DD-PBE0 on HSE06 geometries predicts that an indium–iron defect pair (In_{Ga}–Fe_{Ga}) in gallium(III) nitride (charge +1, spin 2, about Cs symmetry, nucleus: Ga with 4 N at 1.93 to 1.99 Å, 3.24 Å from the atom with the most spin, mean of 2 alike) has an e²qQ/h for ⁶⁹Ga of 11.8 MHz and a site spin magnetisation (Voronoi-cell integration) of 0.009 electrons.
r2SCAN on HSE06 geometries predicts that a lithium–carbon defect pair (Liᵢ–C_{O}) in β-gallium(III) oxide [C2/m] (charge 0, spin 1/2, on the O site with 4 Ga at a mean 2.01 Å, about C1 symmetry, nucleus: Ga with 3 O at 1.82 to 1.94 Å, 1 C at 1.92 Å and 1 Li at 2.33 Å, 1.92 Å from the atom with the most spin) (remark: this charge is never the stable one; the sign means little, as η is near 1) has an e²qQ/h for ⁶⁹Ga of 37.5 MHz.